1. GaPd7 (Fm-3m), same cell size and shape as Pd7Sn: DFT-HSE06 lowest optical phonon frequency at Γ (imaginary shown as negative) 40.54 cm⁻¹
2. ordered W1.5Mo0.5Co (Fmm2): DFT-PBEsol lowest optical phonon frequency at Γ (imaginary shown as negative) 62.52 cm⁻¹, dimensionless electron–phonon coupling λel-ph 0.786, electron MFP at 300 K 1.922 nm
3. δ′-Ti2N: PET-OMat-S (machine-learned potential) lowest optical phonon frequency at Γ (imaginary shown as negative) 207.5 cm⁻¹
4. MgCa2N2 (C2/m), biaxial ε∥ = -0.5%, (001) plane: DFT-HSE06 lowest optical phonon frequency at Γ (imaginary shown as negative) 144.2 cm⁻¹
5. D022 Al3Nb, biaxial ε∥ = -0.8%, (110) plane: MACE-MPA-0 (machine-learned potential) lowest optical phonon frequency at Γ (imaginary shown as negative) 198.0 cm⁻¹
6. Ga4PN2Sb (P-4m2): DFT-HSE06 lowest optical phonon frequency at Γ (imaginary shown as negative) 53.52 cm⁻¹
7. Ti2IrN (R-3m): PET-OMat-S (machine-learned potential) lowest optical phonon frequency at Γ (imaginary shown as negative) 106.1 cm⁻¹
8. cubic Al3Ti, [110] axis strained by +1%, remaining dimensions unchanged: DFT-PBEsol lowest optical phonon frequency at Γ (imaginary shown as negative) 256.1 cm⁻¹
9. MgAgCsTe2 (I-4m2), [100] axis strained by +3%, remaining dimensions unchanged: DFT-r2SCAN lowest optical phonon frequency at Γ (imaginary shown as negative) 39.72 cm⁻¹, average ε∞ 5.302, n_avg (long-wavelength limit, mean over directions) 2.303
10. Ag5ScSr (I-4m2): DFT-r2SCAN lowest optical phonon frequency at Γ (imaginary shown as negative) 53.00 cm⁻¹
11. RbCs2As (Fm-3m): DFT-PBEsol lowest optical phonon frequency at Γ (imaginary shown as negative) 45.43 cm⁻¹, birefringence Δn (ne − no) 0.000
12. In3Al2P2Bi3 (R3m), same cell size and shape as In3Al2P2Sb3: DFT-r2SCAN lowest optical phonon frequency at Γ (imaginary shown as negative) 17.62 cm⁻¹
13. CoIrRuW (Pmmm): DFT-HSE06 lowest optical phonon frequency at Γ (imaginary shown as negative) 93.87 cm⁻¹
14. Pt3Mg2Cu (P-3m1): MACE-MPA-0 (machine-learned potential) lowest optical phonon frequency at Γ (imaginary shown as negative) 42.05 cm⁻¹
15. KMg4SbBi2 (P4/mmm), +1.6% uniaxial strain along [001]: DFT-r2SCAN lowest optical phonon frequency at Γ (imaginary shown as negative) 42.33 cm⁻¹
16. ZrTaSi (P4/nmm): PET-OMAD-S (machine-learned potential) lowest optical phonon frequency at Γ (imaginary shown as negative) 127.0 cm⁻¹